{"formula": "As4S", "sg": "Pmma", "xc": "r2SCAN+rVV10", "density [g/cm³]": 4.24, "energy above competing phases [meV/atom]": 61, "cohesive energy [eV/atom]": 3.07, "lab value": "As4S (duranusite, Pmna): density = 4.5 g/cm³ (calculated density)"}
{"formula": "NaBa3SiSb", "sg": "Pmn21", "xc": "r2SCAN+rVV10", "density [g/cm³]": 4.42, "energy above competing phases [meV/atom]": 30, "cohesive energy [eV/atom]": 3.32}
{"formula": "PrPd2Bi", "sg": "No. 225", "xc": "DFT (r2SCAN)", "density [g/cm³]": 10.70, "states at Fermi level [per eV per atom]": 0.317}
{"formula": "Mg2Hg2Zn", "sg": "No. 83", "xc": "DFT (r2SCAN)", "density [g/cm³]": 8.75, "cohesive energy [eV/atom]": 1.27, "states at Fermi level [per eV per atom]": 0.297}